First-principles data

Formula, Space group, System, Theory, Result
Gd2Th2UO10, R-3m, -, DFT-r2SCAN, atomic volume 14 Å^3/atom
LiCu15B16OSe31, P1, -, r²SCANh, atomic volume 17 Å^3/atom
CoBO3, R-3c, "ion: Cu, by: interstitial, directions: 1", "a search for hops corrected in HSE06 (with a learned potential, which alone relaxed some or all structures)", lowest barrier to long-range interstitial Cu migration with the HSE06 hybrid functional 0.38 eV
BiAlS2, P2/c, neutral Bi vacancy, DFT-r2SCAN, vacancy-induced change in total magnetic moment 0.00 Bohr magnetons
MgCu2Si2(101) surface, I4/mmm, -, DFT-PBEsol, surface energy γ 1.1 J/m^2
AcNi2As2, P21/m, -, DFT-r2SCAN, atomic volume 19 Å^3/atom
Fe6AlMoP8Se8, P1, -, r²SCANh, maximum local magnetic moment 1.27 Bohr magnetons; μ_0M_s 0.03 T
RbZr4O2N3, P-3m1, -, DFT-r2SCAN, bulk modulus B 175 GPa